Simulation summary

Ca2Pt3PdAl4 (P-4m2), Ag substituting for Pt (4-fold site), 1 in 12 by DFT-HSE06 -> average DOS within approximately ±0.4 eV of the Fermi level 0.398 states/eV per atom
Ca<sub>2</sub>Rh<sub>4</sub>NiB<sub>4</sub> (Fmmm, orthorhombic) by DFT-r2SCAN (remark: doubtful: the average over energy may be far from the value at the Fermi level itself, and can even change the other way) -> average DOS within approximately ±0.4 eV of the Fermi level 0.172 states/eV per atom